Simulation summary

1. orthorhombic lead dibromide: r2SCAN+rVV10 shifted to the HSE06 gap static index of refraction (electronic only) 2.35, high-frequency dielectric constant 5.53, n(589 nm) 2.47, long-wavelength Δn 0.045, refractive-index anisotropy at 589 nm 0.051, ν_d 15 [measured: refractive index = 2.53 (white light)]
2. LaIn3S6 in P2_1/m: r2SCAN shifted to the HSE06 gap static index of refraction (electronic only) 2.71, high-frequency dielectric constant 7.33, n(589 nm) 3.00, long-wavelength Δn 0.064, refractive-index anisotropy at 589 nm 0.182, direct absorption onset at α = 1 μm⁻¹ 2.10 eV
3. RbK2PuO5 in Immm: r2SCAN shifted to the HSE06 gap static index of refraction (electronic only) 1.91, high-frequency dielectric constant 3.65, n(589 nm) 1.99, long-wavelength Δn 0.021, refractive-index anisotropy at 589 nm 0.050, ν_d 13
4. Na3TbDy2O6 in C2/m: r2SCAN shifted to the HSE06 gap static index of refraction (electronic only) 1.82, high-frequency dielectric constant 3.32, n(589 nm) 1.85, long-wavelength Δn 0.096, refractive-index anisotropy at 589 nm 0.103, ν_d 40